DFT results

Calculations on the (1 1 0) surface of cubic MnNiAs in #216 (8.0-Å-thick slab) with LDA yield a work function Φ of 4.44 eV.
With PBEsol, we obtain for the (1 0 0) surface of orthorhombic RuNbO4 in #65 (6.5-Å-thick slab) a work function Φ of 5.06 eV.